Compound  Space group  Case  Method  Remark  Initial-state Zr 3d core-level shift ΔEB with respect to the perfect crystal for the atom at 3.1 Å from the defect centre [eV]  Initial-state Zr 3d core-level shift ΔEB with respect to the perfect crystal for the atom at 3.6 Å from the defect centre [eV]  Initial-state Zr 3d core-level binding-energy shift relative to the perfect crystal (single atom 3.7 Å from the defect center, lower value of the 2 inequivalent sites at that distance) [eV]  Initial-state Zr 3d core-level binding energy shift relative to the pristine crystal for an atom 3.7 Å from the defect center (higher value of 2 inequivalent site types at that distance) [eV]  Initial-state Zr 3d core-level shift ΔEB with respect to the perfect crystal for the atom at 3.8 Å from the defect centre [eV]
monoclinic ZrO2  P21/c  Al on Zr's site next to C on O's site, charge +3, on the O site with 3 Zr at 2.05 to 2.16 Å  DFT (r2SCAN)  such values missed their lab check, which had only other elements  0.81  0.83  0.63  0.72  0.35